{"compound": "zinc-blende CdTe", "space_group": "F-43m", "system": "neutral Cd vacancy, 32-atom cell", "method": "r²SCAN", "remark": "doubtful", "total spin magnetic moment of the cell [Bohr magnetons]": 0.236, "maximum local spin moment [Bohr magnetons]": 0.023}
{"compound": "Si3H", "space_group": "#164", "system": "nanosheet, number of layers: 2", "method": "HSE06@PBE", "calculated electronic band gap [eV]": 1.5}
{"compound": "Hf2TaNbTe8", "space_group": "#12", "method": "rev-vdW-DF2", "formation energy per atom [eV atom⁻¹]": -0.6}
{"compound": "Li6Hf2O7", "space_group": "#15", "system": "Y-on-Hf substitution (YHf), 1 in every 4 substituted", "method": "HSE06", "calculated widest band gap in the vicinity of the Fermi level [eV]": 5.058, "calculated energy separation between the highest filled and lowest empty states [eV]": 0.000}
{"compound": "In4YGaAl6N12", "space_group": "#1", "method": "PBEsol", "average distance between Y and its 4 nearest neighbours [Å]": 2.200}
{"compound": "Ga2Al2P3As(010) surface", "space_group": "#8", "system": "7.9 Å thin film", "method": "PBE", "EA [eV]": 4.2}
{"compound": "Ga4TeSeS2", "space_group": "P3m1", "system": "Sb substituting for Se, 1 in 4", "method": "PBE+D3(BJ)", "remark": "doubtful", "calculated widest band gap in the vicinity of the Fermi level [eV]": 0.610}
{"compound": "Rb2KAuO", "space_group": "#123", "method": "PBE", "remark": "doubtful: the gap is so narrow that the bands may be inverted", "reciprocal of the direction-averaged inverse hole effective mass [m₀]": 1.679}
{"compound": "Pd2Si", "space_group": "#62", "system": "neutral Pd antisite on the Si site (PdSi), 24-atom simulation cell", "method": "PBEsol", "electronic density of states near the Fermi level (within about 0.4 eV) [states/eV per atom]": 0.326}
{"compound": "γ-Ge3N4", "system": "neutral Ge-site vacancy (VGe) (6-fold site), 28-atom simulation cell", "method": "PBEsol", "mean outward displacement of first-shell atoms from the defect site [Å]": 0.133, "largest displacement of a host atom [Å]": 0.173}
{"compound": "AuAg6", "space_group": "#148", "method": "PET-OMat-S (machine-learned potential)", "VRH shear modulus G [GPa]": 21.57, "Young's modulus E in the Hill approximation [GPa]": 60.07, "elastic constant C11 [GPa]": 130.3, "elastic constant C12 [GPa]": 78.59, "elastic constant C13 [GPa]": 71.14, "elastic constant C33 [GPa]": 137.8}
{"compound": "HfTiNbN3", "space_group": "#44", "system": "neutral N-site vacancy (VN) (site 2 of 3), 30-atom simulation cell", "method": "PBEsol", "mean outward displacement of first-shell atoms from the defect site [Å]": 0.050, "largest displacement of a host atom [Å]": 0.117}
{"compound": "CsRb3H4", "space_group": "#221", "system": "Na-on-Cs substitution (NaCs), 1 in every 4 substituted", "method": "LDA", "remark": "doubtful: it includes the strain energy of another functional's geometry", "ΔE_sub [eV]": 0.2}
{"compound": "CoAuSb4(110) surface", "space_group": "#10", "system": "6.3 Å thin film", "method": "PBE", "electronic density of states near the Fermi level (within about 0.2 eV) [states/eV per atom]": 0.466}
{"compound": "WMoO6", "space_group": "Pm", "system": "sheet, 1 layer", "method": "PBE0@PBE", "remark": "doubtful", "E_vac − E_VBM [eV]": 9.7}
{"compound": "θ-TaN", "space_group": "P-6m2", "system": "neutral N interstitial, 36-atom cell, N-rich", "method": "PBE", "remark": "doubtful: it includes the strain energy of another functional's geometry", "E_f [eV]": 5.0}